Q: What does LDA give for Zn2C3 [C2/m]?
A: The reciprocal of the direction-averaged inverse hole effective mass is 0.519 m0.

Task: estimate the PBEsol result for Cu2InGaO4 [R-3m] (m/n superlattice, m = 1, n = 1) (remark: doubtful).
Answer: reciprocal of the direction-averaged inverse hole effective mass 2.695 m0

Task: estimate the r2SCAN result for Cu2AlInBr8 [C2] (m/n superlattice, m = 1, n = 1) (remark: doubtful).
Answer: reciprocal of the direction-averaged inverse hole effective mass 3.740 m0

Task: estimate the PBEsol result for CsLuTe2 [R-3m].
Answer: reciprocal of the direction-averaged inverse hole effective mass 0.290 m0

Task: estimate the PBEsol result for SnPbBiSbO4Cl2 [Cm] (m/n superlattice, m = 2, n = 2) (remark: doubtful).
Answer: reciprocal of the direction-averaged inverse hole effective mass 1.232 m0

Q: What does HSEsol give for MgP2 [I4122]?
A: The reciprocal of the direction-averaged inverse hole effective mass is 0.344 m0.

Q: What does r2SCAN give for Zn2SnGeAs4 [I-4] (m/n superlattice, m = 1, n = 1) (remark: doubtful: a label or description may not fit the structure that was computed)?
A: The reciprocal of the direction-averaged inverse hole effective mass is 0.079 m0.

Q: What does PBEsol give for In3GaTe2S2 [Pm]?
A: The reciprocal of the direction-averaged inverse hole effective mass is 0.604 m0.

Q: What does LDA give for Sr2CeZrN4 [P2/m] (m/n superlattice, m = 1, n = 1) (remark: doubtful: the gap is so narrow that the bands may be inverted)?
A: The reciprocal of the direction-averaged inverse hole effective mass is 0.383 m0.

Q: What does optB88-vdW give for ZnHfO3 [R3c]?
A: The reciprocal of the direction-averaged inverse hole effective mass is 2.396 m0.

Q: What does TM give for MgGa2Se4 [P-42m] (remark: doubtful)?
A: The reciprocal of the direction-averaged inverse hole effective mass is 0.857 m0.

Q: What does PBEsol give for Ag2ScInS4 [P2221] (m/n superlattice, m = 2, n = 2)?
A: The reciprocal of the direction-averaged inverse hole effective mass is 1.793 m0.

Q: What does HSE06 give for LiLa2AuO2TeS [Pmm2] (m/n superlattice, m = 1, n = 1)?
A: The reciprocal of the direction-averaged inverse hole effective mass is 0.445 m0.

Q: What does TASK give for In4P2AsSb [I-4]?
A: The reciprocal of the direction-averaged inverse hole effective mass is 0.158 m0.

Q: What does SG4 give for MgAs2 [I4122]?
A: The reciprocal of the direction-averaged inverse hole effective mass is 0.228 m0, the VRH shear modulus G is 14.02 GPa, the Hill-averaged Young's modulus is 37.85 GPa, the elastic stiffness constant C11 is 44.81 GPa, the elastic stiffness constant C12 is 39.00 GPa and the elastic stiffness constant C13 is 33.37 GPa.

Q: What does HSE06 give for MgGeSbAs [P-4] (m/n superlattice, m = 2, n = 2)?
A: The reciprocal of the direction-averaged inverse hole effective mass is 0.174 m0.